Simulation summary

Crystal & Space group & System & Theory & Remark & Result \\
\hline
(110) surface of CuCl & - & ligand transfer Cl* + Al(CH3)3 → CH3* + AlCl(CH3)2, which hands CH3 to a top Cu atom (originally bonded to 3 Cl), 1.60 nm² surface cell & rev-vdW-DF2//r2SCAN+rVV10 & not checked against measurements; the whole slab distorted, so it may not be the real surface & energy of the most strongly bound state found (relative to the separated reactants) -0.74 eV \\
RuSi & Pm-3m & I trapped at a vacancy of Si, I next to 8 Ru and 6 Si & PBEsol on rescaled r2SCAN geometries & not checked against measurements; the small cell strains the interstitial, raising its energy & binding energy of interstitial I to the vacancy (positive if they attract, without zero-point energy) 6.74 eV; binding energy of interstitial I to the vacancy (positive if they attract, with zero-point energy from r2SCAN) 6.74 eV \\
Na on 1L 1T-PtS$_{2}$ (one adsorbed atom) & - & - & transition-state theory on HSE06//r2SCAN+rVV10 with r2SCAN+rVV10's prefactor & the same calculation in r2SCAN+rVV10 missed its lab check on barriers; the program warned about an electronic state; may depend on the cell and k-mesh; only a scale, as the barrier is under 3 kT & rate per path of hopping in the easiest direction (100 °C) 1.5e+11 s⁻¹; rate per path of hopping in the easiest direction (250 °C) 3.3e+11 s⁻¹; rate per path of hopping in the easiest direction (400 °C) 5.2e+11 s⁻¹ \\
SiH$_{2}$Cl$_{2}$* dissociation into SiHCl$_{2}$* and H* on Si-terminated CoSi$_{2}$(111) with 5.4 preadsorbed Co atoms per nm² & - & surface cell area 1.12 nm² & optB88-vdW//rev-vdW-DF2 & not checked against measurements; an adsorbed state may be short-lived; it may split as it lands & reaction energy (each species adsorbed separately) 0.04 eV \\
hydroxylated α-Al2O3(0001), with 15.3 bridging OH per nm² & - & band of the symmetric Si-C stretch of CH3 bonded to Si (one mode per cell) at the reacting site before the step O-SiMe3* + AlMe3 → O-AlMe2* + SiMe4 (earlier: SiMe3(NMe2) binds at O-H and loses NMe2 as HNMe2), 1.4 nm² cell & rev-vdW-DF2 & such values missed their lab check in r2SCAN+rVV10 & harmonic wavenumber 618 cm-1 \\
Ru(0001), with a quarter layer of O in hcp hollows (2×2) & - & band of the C-C stretch of CH bonded to two C and Ru (mixed with the bend of CH bonded to two C and Ru; the 2nd highest in wavenumber of 4 such; 2 modes per cell) at the reacting site after the step RuCp2 → Ru(C5H5)* + C5H5*, 1.0 nm² cell & rev-vdW-DF2 & not checked against measurements; another conformer than in r2SCAN+rVV10; the product may have lower forms & infrared intensity (per cell, field normal to the surface) 0.0 km/mol \\
ligand swap between SiH$_{2}$(CH$_{3}$)(N(CH$_{3}$)$_{2}$) and AlH$_{3}$ in the gas phase, forming SiH$_{3}$N(CH$_{3}$)$_{2}$ + AlH$_{2}$(CH$_{3}$) & - & - & r2SCAN-D4//ωB97X-D3(BJ) & not checked against measurements & activation enthalpy at 298 K (from separated reactants, singlet path) 37.1 kJ/mol \\
amorphous 3:2:1 indium-gallium-zinc oxide & - & O atom (bonded to 2 In and 1 Zn at 1.92 to 2.12 Å), quenched structure 3, no defects & LAK on r2SCAN geometries & such values missed their lab check; a learned potential made the glass & quadrupole coupling C_Q of ¹⁷O 3.16 MHz \\
initially bare InP(110), after adsorbing 12.2 Br per nm² & - & 1.47 nm² cell & HSE06//r2SCAN+rVV10 & a rebuilt layer, which a real surface needn't reach; r2SCAN+rVV10 missed its lab check on level shifts & highest occupied level of the slab's upper half (relative to vacuum) -6.61 eV; lowest unoccupied level of the slab's upper half (relative to vacuum) -4.88 eV \\
amorphous Ga-Zn oxide (Ga:Zn = 1:2) & - & Zn atom (bonded to 4 O; 2.66 Å from the defect) at interstitial H (charge -1; as a hydroxyl; nearest metals Zn at 2.3 Å, Zn at 2.4 Å, Zn at 2.4 Å, Zn at 2.7 Å and Ga at 2.9 Å) & r²SCAN & not checked against measurements; a learned potential made the glass; it may ionize in a larger cell; metals trap two of the electrons, and in HSE06 such forms are almost never as stable as charge +1; includes a lasting rearrangement of the glass; without the cell's charged background, about 0.2 eV higher per unit of positive charge; with the core hole its sign may differ & initial-state Zn 1s binding-energy shift (relative to its element's mean in the defect-free film) -0.34 eV; initial-state Zn 1s binding-energy shift (relative to the same atom without the defect) -0.03 eV \\
amorphous In-Zn oxide (In:Zn = 1:2) & - & O atom (bonded to 4 Zn; 2.97 Å from the defect) at an O vacancy holding one H (charge -1; as H on metal; the missing O was bonded to 2 In and 2 Zn; nearest metals Zn at 1.9 Å, In at 2.1 Å, Zn at 2.4 Å, In at 2.5 Å and Zn at 2.9 Å) & r²SCAN & not checked against measurements; a learned potential made the glass; it may ionize in a larger cell; metals trap two of the electrons, and in HSE06 such forms are almost never as stable as charge +1; includes a lasting rearrangement of the glass; without the cell's charged background, about 0.2 eV higher per unit of positive charge; with the core hole its sign may differ & initial-state O 1s binding-energy shift (relative to its element's mean in the defect-free film) -0.08 eV; initial-state O 1s binding-energy shift (relative to the same atom without the defect) 0.21 eV \\
NiCl on the N(CH$_{3}$)$_{2}$-modified NiSi$_{2}$(111) slab (silicon termination, initial N(CH$_{3}$)$_{2}$ surface density 3.5 per nm²) & - & surface cell area 1.15 nm² & rev-vdW-DF2 & - & shortest bond from adsorbate Ni to surface Si 2.28 Å; shortest bond from adsorbate Ni to surface Ni 2.65 Å; Ni-Cl bond length within the adsorbate 2.23 Å \\